CuBC4N4 (space group P-43m) ((110) plane strained biaxially by -1%) was studied in r²SCAN, where its calculated smallest direct gap equals 3.576 eV.

Within evGW@r2SCAN, Li2BaSiO4 (space group I-42m) ((100) plane strained biaxially by -1%) is found to have a calculated smallest direct gap of 7.968 eV and a median energy of the optical transitions of 14.36 eV.

Within r2SCAN+D3(BJ), In7GaSe4S4 (space group P3m1) (-0.75% uniaxial strain along [0001]) is found to have a calculated smallest direct gap of 0.928 eV.

Within HSE06, NaAu3ZrSe2S2 (space group Cmm2) is found to have a calculated smallest direct gap of 1.242 eV and a median energy of the optical transitions of 5.055 eV.

Within B3LYP, C4H5NO4S (space group P-1) is found to have a calculated smallest direct gap of 5.348 eV.

Within HSE06@PBE, MgC2 (space group I4/mmm) is found to have a calculated smallest direct gap of 4.689 eV.

MgTiF6 (space group P-31c) (ε_[0001] = +3%, uniaxial) was studied in TASK, where its calculated smallest direct gap equals 5.999 eV.

Within r2SCAN+D4, Si2HCl5 (space group P2_1/c) is found to have a calculated smallest direct gap of 5.422 eV.